When Sc$_2$P$_2$Se$_3$Te$_3$ (space group No. 6) (at 4 GPa) is calculated with HSEsol, the theoretical smallest direct gap is 0.408 eV.
When CaLaPt2Ni6B2 (space group P6/mmm) is calculated with PET-OMat-S (machine-learned potential), the elastic constant C44 is 55.58 GPa, the Poisson's ratio (Hill average) is 0.323, the longitudinal speed of sound in a polycrystal is 4.893 km/s, the transverse speed of sound in a polycrystal is 2.501 km/s and the elastic Debye temperature is 348.6 K.